crystal	space group	case	functional	remark	surface energy γ [J m-2]	experiment
Y3CoAl3Sn2	P-62m, #189	(10-10) surface, slab thickness = 12.4 Å	DFT-PBEsol	-	1.16	-
Ag3CuAl3	I4mm	(110) surface, 6.3 Å film	MACE-MPA-0 (machine-learned potential)	-	0.86	-
hcp elemental tin	P63/mmc, #194	(0001) surface, slab thickness = 10.6 Å	DFT-PBEsol	-	0.44	Sn (phase not stated): mean surface energy = 0.685 J/m² (at high temperature, zero creep)
TaIrZn2	F-43m	(110) surface, 8.7 Å film	hybrid DFT (HSE06)	doubtful: it includes the strain energy of another functional's geometry	2.04	-
SrCaO2	P4/mmm, #123	(110) surface, slab thickness = 7.4 Å	r2SCAN+D3(BJ)-ATM	-	0.76	-
Ni5As	C2/m, #12	(110) surface, slab thickness = 4.1 Å	DFT-PBEsol	-	1.83	-
CaMnSb2	P4/nmm, #129	(100) surface, slab thickness = 8.6 Å	HISS	not the ground state; doubtful: it includes the strain energy of another functional's geometry	0.99	-
Rb2CdF4	I4/mmm, #139	(001) surface, slab thickness = 20.7 Å	DFT (r2SCAN)	-	0.22	-
ZrPd4Zn5	P4/mmm, #123	(110) surface, slab thickness = 6.5 Å	BEEF-vdW	doubtful: it includes the strain energy of another functional's geometry	1.18	-
PoSe3	Im-3m, #229	(001) surface, slab thickness = 14.7 Å	DFT (r2SCAN)	doubtful: the k-mesh, or the interpolation on it, may be too coarse	0.15	-
MgPt5Ag2	I4/mmm	(100) surface, 9.8 Å film	r2SCAN+SOC	doubtful: it includes the strain energy of another functional's geometry	1.73	-
TiNbGe	P-62m	(10-10) surface, 11.9 Å film	DFT-PBEsol	-	2.49	-
ZnP2 (zinc diphosphide)	Pna21, #33	(010) surface, slab thickness = 10.2 Å	DFT (LDA)	doubtful: it includes the strain energy of another functional's geometry	1.40	-
AgSn2Se3	Immm, #71	(010) surface, slab thickness = 8.6 Å	DFT (LDA)	doubtful: it includes the strain energy of another functional's geometry	0.48	-
V4CrMn3	P4/mmm	(110) surface, 8.0 Å film	DFT-PBEsol	-	3.42	-
ScCo4Sb2	P42/mnm, #136	(100) surface, slab thickness = 7.3 Å	DFT (LDA)	doubtful: it includes the strain energy of another functional's geometry	1.62	-